First-principles data

modified Tersoff (force field) gives Si (Ia-3) (at 4 GPa) a lowest optical phonon frequency at Γ (imaginary shown as negative) of -107.9 cm-1. PBEsol predicts that InAu2Sb (Pmmm, orthorhombic) has a lowest optical phonon frequency at Γ (imaginary shown as negative) of 22.63 cm-1. PBEsol gives Pt2P3N (P21, monoclinic) (under uniaxial strain of -4.5% in the [010] direction) a lowest optical phonon frequency at Γ (imaginary shown as negative) of 114.6 cm-1. r2SCAN predicts that hexagonal ZnTe (P63mc, hexagonal) has a lowest optical phonon frequency at Γ (imaginary shown as negative) of 42.69 cm-1. MACE-MPA-0 (machine-learned potential) predicts that ZrNb2C2 (R-3m, rhombohedral) has a lowest optical phonon frequency at Γ (imaginary shown as negative) of 118.9 cm-1. HSE06 gives Al2S3 (R-3c) (at 4 GPa) a lowest optical phonon frequency at Γ (imaginary shown as negative) of 180.1 cm-1. r2SCAN gives LuTaO4 (C2/m, monoclinic) a lowest optical phonon frequency at Γ (imaginary shown as negative) of 54.28 cm-1, a lattice thermal conductivity (κxx + κyy + κzz)/3 at 300 K of 7.920 W/m-K and a directionally averaged lattice thermal conductivity at 300 K without isotope scattering of 7.924 W/m-K. PBEsol gives Rb2Li2ThO4 (C2/m, monoclinic) (+2.25% (010) biaxial strain) a lowest optical phonon frequency at Γ (imaginary shown as negative) of 35.30 cm-1, a mean clamped-ion dielectric constant of 3.438 and a n∞ (orientational average) of 1.854. HISS gives LaScNi2Sn2 (P-3m1, trigonal) a lowest optical phonon frequency at Γ (imaginary shown as negative) of 94.48 cm-1. PBEsol gives Cu2ZnSiS2Se2 (Fmm2, orthorhombic) a lowest optical phonon frequency at Γ (imaginary shown as negative) of 68.83 cm-1. PBEsol predicts that Sr3Ga3Ge2SbO14 (P321, trigonal) (+3% (0001) biaxial strain) has a lowest optical phonon frequency at Γ (imaginary shown as negative) of 29.64 cm-1, a mean clamped-ion dielectric constant of 3.525, a n∞ (orientational average) of 1.878 and a birefringence (ne − no) of 0.001. PBEsol gives Pt3Pd3Ge2Si (Amm2, orthorhombic) a lowest optical phonon frequency at Γ (imaginary shown as negative) of 54.33 cm-1, an electron-phonon coupling parameter of 0.312 and a mean free path of electrons at 300 K of 9.479 nm. r2SCAN gives Ga5N3P2 (R3m, rhombohedral) a lowest optical phonon frequency at Γ (imaginary shown as negative) of 66.23 cm-1. r2SCAN+D3(BJ) gives Na2ZrCl6 (R-3, rhombohedral) a lowest optical phonon frequency at Γ (imaginary shown as negative) of 43.29 cm-1. LDA predicts that Cl (P21/c, monoclinic) has a lowest optical phonon frequency at Γ (imaginary shown as negative) of 50.49 cm-1. r2SCAN gives PdAu4Sn (C2/m) (+0.75% biaxial strain in the (010) plane) a lowest optical phonon frequency at Γ (imaginary shown as negative) of 37.09 cm-1.